Simulation summary

A Cd_Ga center in GaIrFe6 (space group R-3m) (1 out of 4) was studied in BLYP, where its density of states within about 0.4 eV of the Fermi energy equals 0.891 states/eV per atom, its spin polarisation near the Fermi level equals -17.96 %, its cell spin magnetic moment equals 59.08 μB and its highest spin magnetic moment among all atomic sites equals 2.469 μB.
Within PET-OMat-S+D3(BJ) (machine-learned potential), Al2CS (space group I-42d) is found to have a V/N of 15.1 Å³ per atom.
Within HSE06 hybrid DFT, a Sn_Si center in VSr3Si2O8 (space group P-3m1) (1 out of 6) is found to have a theoretical largest energy gap near the Fermi level of 2.570 eV, a theoretical energy of the lowest unoccupied state relative to the highest occupied state of 2.570 eV, a cell spin magnetic moment of 9 μB and a highest spin magnetic moment among all atomic sites of 2.329 μB.
PdPtZrMg(110) surface (space group F-43m) (d_slab = 11.4 Å) was studied in HSE06 hybrid DFT (remark: doubtful: it includes the strain energy of another functional's geometry), where its E_surf equals 1.40 J/m².
Within DFT-LDA, V2SiN2S2(11-20) surface (space group P-6m2) (d_slab = 4.5 Å) is found to have a vacuum work function of 5.94 eV.
Within HSE06 hybrid DFT, NiK2F6(111) surface (space group Fm-3m) (d_slab = 14.0 Å) is found to have an E_vac − E_CBM of 4.97 eV.
Within DFT-LDA, a sheet of GaInSe3 (space group P2_1/m) (3-layer slab) (remark: doubtful) is found to have an E_vac − E_CBM of 4.72 eV.
Pb substituting for In in CaYAgIn (space group F-43m) (1 in 8) was studied in r2SCAN meta-GGA, where its unit cell dimension a equals 7.453 Å, its avg. dopant–NN distance (8 neighbors) equals 3.237 Å and its change in average atomic volume equals 0.305 %.
HfO2 (space group P4/nbm) was studied in HSE06+BSE, where its index of refraction n at a wavelength of 589 nm accounting for electron-hole attraction equals 2.283. In the lab, HfO2 (phase not stated) shows a refractive index of 1.95 (infrared).
Cr substituting for Ti in rutile TiO2 (space group P42/mnm) (1 in 8) was studied in SOGGA, where its cell spin magnetic moment equals 2.001 μB and its highest spin magnetic moment among all atomic sites equals 1.878 μB.
Within HSE06+D3(BJ), an As_Bi center (site 1 of 3) in Bi3SbSe3Te3 (space group Cm) (1 out of 12) is found to have a theoretical largest energy gap near the Fermi level of 0.620 eV and a theoretical energy of the lowest unoccupied state relative to the highest occupied state of 0.620 eV.
Within r2SCAN meta-GGA, a neutral V_Cd center in Cd3Zr (space group Pm-3m) (32 atoms/cell) is found to have a density of states within about 0.4 eV of the Fermi energy of 0.760 states/eV per atom.
Co2Se2BrCl (space group P-1) was studied in r²SCANh, where its theoretical band gap equals 1.87 eV.
A neutral Vac_Si center in RhV5Si2 (space group P-4m2) (32 atoms/cell) was studied in TM, where its density of states within about 0.4 eV of the Fermi energy equals 0.745 states/eV per atom.
A Fe_W center in VTi2WC4 (space group R-3m) (1 out of 4) was studied in AM05 (remark: doubtful: it includes the strain energy of another functional's geometry), where its substitution energy equals 1.46 eV.
CuUBa2O6(100) surface (space group I4/m) (d_slab = 11.4 Å) was studied in HSE06 hybrid DFT, where its E_vac − E_CBM equals 2.77 eV.